DFT results

Calculations on the Ru_i defect in α-aluminum oxide (total magnetization (μB): 0 for q = +2, 1 for q = +1) with r²SCAN (remark: such values missed their lab check) yield a photoluminescence linewidth at 0 K for recombination of a valence-band hole with the defect in charge state +1 of 0.81 eV.
Calculations on Os on Zr's site in monoclinic ZrO2 (P21/c) (net spin 2 μB at charge 0 and 1 μB at charge -1) with HISS (remark: the host also self-traps holes; such values missed their lab check) yield a photoluminescence linewidth at 0 K for recombination of a valence-band hole with the defect in charge state -1 of 0.54 eV.
With HISS, we obtain for the (v_Si–v_C) defect complex in 4H-silicon carbide (P6_3mc, No. 186) (C_h–Si_k site pair, total magnetization 0 μ_B (q = -2) and 1 μ_B (q = -3)) (remark: such values missed their lab check) a photoluminescence linewidth at 0 K for recombination of a valence-band hole with the defect in charge state -3 of 0.39 eV.
Calculations on the Fe_i defect in beta-silicon nitride (P6_3/m, No. 176) (total magnetization (μB): 2 for q = -2, 1 for q = -3) with r²SCAN (remark: the same atoms are lower as another defect; may be a broken-symmetry spin state; such values missed their lab check) yield a photoluminescence linewidth at 0 K for recombination of a valence-band hole with the defect in charge state -3 of 0.51 eV.
With r²SCAN, we obtain for Os on Ga's site in wurtzite GaN (P63mc) (net spin 1 μB at charge +2 and 0 μB at charge +1) (remark: such values missed their lab check) a full width at half maximum of the emission band at 0 K for electron capture at charge +2 of 0.38 eV.
With DD-r2SCAN, we obtain for Te on O's site in monoclinic HfO2 (P21/c) (on the O site with 4 Hf neighbours at a mean 2.20 Å, net spin 1 μB at charge +5 and 0 μB at charge +4, in a metastable form at charge +4) (remark: it has rearranged away from the named sites; one charge is never the lowest (negative U); an unsure charge correction; the host also self-traps holes; such values missed their lab check) a photoluminescence linewidth at 0 K for recombination of a valence-band hole with the defect in charge state +4 of 0.45 eV.
Calculations on the Zn_i defect in diamond cubic silicon (Fd-3m, No. 227) (total magnetization (μB): 1 for q = +1, 0 for q = 0) with HSE06 (remark: such values missed their lab check) yield a full width at half maximum of the emission band at 0 K for electron capture at charge +1 of 0.04 eV and a photoluminescence linewidth at 0 K for recombination of a valence-band hole with the defect in charge state 0 of 0.04 eV.
With DD-r2SCAN, we obtain for the (v_O–Zn_Ga) defect complex in monoclinic IGZO (P2/m, No. 10) (cation-ordered structure, O site coordinated by 2 Ga + 2 Zn (mean distance 1.99 Å), total magnetic moment 1 μB for q = 0 and 0 μB for q = -1) (remark: one charge is never the lowest (negative U); such values missed their lab check) a photoluminescence linewidth at 0 K for recombination of a valence-band hole with the defect in charge state -1 of 0.47 eV.
Calculations on Ga on Si's site next to a vacancy of Si in zinc-blende SiGe (F-43m) (an ordered alloy, net spin 1 μB at charge -2 and 0 μB at charge -3) with HSE06 (remark: the same atoms are lower as another defect; the pair isn't bound at some charges; such values missed their lab check) yield a photoluminescence linewidth at 0 K for recombination of a valence-band hole with the defect in charge state -3 of 0.10 eV.
With r²SCAN, we obtain for the O_i defect in bixbyite indium(III) oxide (total magnetization (μB): 1 for q = -1, 0 for q = -2) (remark: one charge is never the lowest (negative U); the host also self-traps holes; such values missed their lab check) a photoluminescence linewidth at 0 K for recombination of a valence-band hole with the defect in charge state -2 of 0.35 eV.
Calculations on the Ir_Ge defect in diamond-cubic germanium (total magnetization (μB): 0 for q = +1, 1 for q = 0) with HISS (remark: such values missed their lab check) yield a photoluminescence linewidth at 0 K for recombination of a valence-band hole with the defect in charge state 0 of 0.10 eV.
With r²SCAN, we obtain for the v_Mo defect in molybdenite (molybdenum disulphide) (P6_3/mmc, No. 194) (total magnetization (μB): 0 for q = 0, 1 for q = -1) (remark: the spin is unsure; may be a broken-symmetry spin state; such values missed their lab check) a full width at half maximum of the emission band at 0 K for electron capture at charge 0 of 0.04 eV.
With r²SCAN, we obtain for the Ir_Ga defect in CuAu-I ordered In0.5Ga0.5As (P-4m2, No. 115) (total magnetization (μB): 1 for q = +1, 2 for q = 0) (remark: the spin is unsure; one charge would lose its carrier to a band; such values missed their lab check) a photoluminescence linewidth at 0 K for recombination of a valence-band hole with the defect in charge state 0 of 0.09 eV.
With r²SCAN, we obtain for Hg on Al's site in wurtzite AlN (P63mc) (net spin 2 μB at charge +1 and 1 μB at charge 0) (remark: such values missed their lab check) a full width at half maximum of the emission band at 0 K for electron capture at charge +1 of 0.41 eV.
Calculations on Cr on Ga's site in beta-Ga2O3 (C2/m) (on the Ga site with 6 O neighbours at a mean 2.00 Å, net spin 2 μB at charge +1 and 3 μB at charge 0) with HISS (remark: such values missed their lab check) yield a full width at half maximum of the emission band at 0 K for electron capture at charge +1 of 0.63 eV.
With r²SCAN, we obtain for the v_C defect in cubic diamond (carbon) (total magnetization (μB): 1 for q = +1, 0 for q = 0) (remark: the spin is unsure; may be a broken-symmetry spin state; such values missed their lab check) a full width at half maximum of the emission band at 0 K for electron capture at charge +1 of 0.23 eV.